Crystal & Space group & Theory & Remark & Alloy formation enthalpy from the P$\bar{1}$ parent compounds Mg$_{2}$ZnCoF$_{8}$ and Mg$_{2}$ZnNiF$_{8}$ [meV per atom] \\
\hline
Mg$_{4}$Zn$_{2}$CoNiF$_{16}$ & P$\bar{1}$ & LDA & doubtful: it includes the strain energy of another functional's geometry & 0.140 \\